First-principles data

cubic SnSrO$_{3}$ (Pm-3m, no. 221); MACE-MPA-0+D3(BJ) (machine-learned potential); polycrystalline longitudinal sound velocity 6.555 km s⁻¹; transverse acoustic velocity v$_{T}$ in polycrystalline form 3.790 km s⁻¹; Debye characteristic temperature from elastic data 524.5 K
rhombohedral H$_{3}$SBr (R3m, no. 160); HSE06+BSE; lowest direct exciton binding energy 0.800 eV; E$_{X}$ (lowest bright state) 4.972 eV; BSE refractive index at 589 nm 2.184
nadorite (PbSbO$_{2}$Cl); MACE-MPA-0 (machine-learned potential); Voigt–Reuss–Hill shear modulus 21.08 GPa; polycrystalline Young's modulus (Hill) 55.68 GPa; polycrystalline Poisson's ratio ν (Hill average) 0.320; polycrystalline longitudinal sound velocity 3.478 km s⁻¹; transverse acoustic velocity v$_{T}$ in polycrystalline form 1.788 km s⁻¹; Debye characteristic temperature from elastic data 219.8 K
FeSi (Pm-3m), Re substituting for Fe, 1 in 16; GGA-PBEsol; DOS within ~0.4 eV of E$_{F}$ 0.292 states/eV per atom
monoclinic Ga$_{6}$Ag$_{5}$Mg(010) slab (C2/m, no. 12), 13.2 Å film; HISS; work function 4.38 eV
rhombohedral Pb$_{2}$STe(11-20) slab (R3m, no. 160), 6.4 Å film; HSE; specific surface energy 0.25 J/m2
monoclinic Al$_{2}$Ag$_{2}$SSe$_{3}$ (C2, no. 5); GGA-PBEsol; bulk modulus 51 GPa
W2RuNi (P4/mmm), Ir substituting for Ru, 1 in 8; LDA (remark: doubtful: it includes the strain energy of another functional's geometry); substitutional energy -0.54 eV
MgGeO3, (110) film, about 8 Å thick; r²SCAN; electron affinity (EA) 4.03 eV
hexagonal In$_{3}$Cu$_{2}$Au$_{3}$Pd (P-62m, no. 189), neutral native copper interstitial (Cu$_\text{i}$), 27-atom cell; HSE; DOS within ~0.4 eV of E$_{F}$ 0.267 states/eV per atom
orthorhombic Ni$_{3}$Co$_{4}$(110) slab (Immm, no. 71), 10.0 Å film; GGA-PBEsol; magnetization M 1.25 Bohr magnetons per atom
rhombohedral PdCoSi$_{4}$(11-20) slab (R-3m, no. 166), 5.8 Å film; r²SCAN (remark: doubtful: the cell's symmetry or starting geometry may have kept it from a lower structure); DOS within ~0.2 eV of E$_{F}$ 0.450 states/eV per atom